Computed values

a free-standing (001) film of 6 cation layers cut from monoclinic (P21/c) ZrO2, with 2 × (O added as a peroxide) on each face per 27 Å² cell
functional: r2SCAN+rVV10
remark: not checked against measurements; rough
triplet–singlet energy difference (positive when the singlet is lower): 3.1 eV